Calculated properties

When Ba2MgPt2In3 (Cm) is calculated with r2SCAN meta-GGA, the n(In 5p) per atom summed over filled states is 2.5 and the occupied In 5p band centre relative to EF is -2.49 eV.
When TiCoRhSi (F-43m) is calculated with r2SCAN meta-GGA, the λ_dip (reflectance) is 420 nm and the reflectance at the local minimum of the reflection spectrum is 49 %.
When Ba2MgAlSi2 (Ibam) is calculated with r2SCAN meta-GGA, the TC is 92 K, the T_MFA is 136 K, the Curie–Weiss temperature is 136 K and the magnon band width is 336 meV.
When CsMo3O8 (P-3m1) is calculated with r²SCAN+U, the in-plane (ab) hole effective mass is 1.9 m_e.
We ran r2SCAN meta-GGA on SrPd2SnBi (P4/nmm) and found that its E_f is -0.69 eV atom⁻¹.
When LiCrUSe4 (Imma) is calculated with r2SCAN meta-GGA, the E_f is -1.28 eV atom⁻¹.
We ran HSE06 hybrid DFT on Fr4US5 (I4) and found that its computed band gap is 2.20 eV.
We ran r²SCAN+U on FrMnGaF6 (Imma) and found that its electron density-of-states effective mass is 0.47 m_e, its Nc at 300 K is 8e+18 cm⁻³, its gap to the next-higher conduction band in the same spin channel is 2.07 eV, its valence-band hole effective mass is 49 m_e, its hole DOS effective mass is 21 m_e and its VB effective density of states at 300 K is 2.4e+21 cm⁻³.